DFT results

At the r²SCAN+rVV10 level, a single Cu atom adsorbed on a pseudomorphic Re bilayer on Ru(0001) (remark: not checked against measurements; the added element's arrangement is assumed) shows a hopping barrier along the easiest diffusion direction of 0.153 eV. According to r2SCAN, a Zn atom (bonded to 4 O; to 5 O without the defect; 2.86 Å from the defect) at interstitial H (charge -1; as H on metal; nearest metals Zn at 1.7 Å, In at 1.9 Å, Zn at 2.9 Å, In at 2.9 Å and In at 3.4 Å) in amorphous InGaZnO4 of low density (5.53 g/cm³) (remark: not checked against measurements; a learned potential made the glass; usually not the lowest form at this charge; without the cell's charged background, about 0.2 eV higher per unit of positive charge; with the core hole its sign may differ) has an initial-state chemical shift of the Zn 1s binding energy from its mean in the defect-free film of -0.15 eV and a Zn 1s binding energy shift without final-state effects, relative to the same atom in the absence of the defect of -0.04 eV. According to r²SCAN+rVV10, a free-standing (111) film of 5 cation layers cut from polar orthorhombic (Pca21) HfO2 (polar axis c, with 1 NH3 taken up on each face per 45 Å² cell) (remark: not checked against measurements) has an average bond length in cation layer 1 from the positive polar surface of 2.109 Å, an average bond length in cation layer 2 from the positive polar surface of 2.122 Å, an average bond length in cation layer 3 from the positive polar surface of 2.122 Å, an average bond length in cation layer 4 from the positive polar surface of 2.124 Å and an average bond length in cation layer 5 from the positive polar surface of 2.121 Å. According to r²SCAN+rVV10, MoCl5 adsorbed on a full inhibitor layer of butyl(dimethylamino)dimethylsilane (bound by SiMe2(nBu)(NMe2) + H* → SiC6H15* + C2H7N; 2.1 per nm²) on amorphous SiO2 with 4.1 OH per 100 Å² of surface (1.45 nm² cell) (remark: not checked against measurements; one patch of a glass that a learned potential made; the slab has a lower form) has a non-dissociative adsorption energy (negative if bound) of -0.67 eV.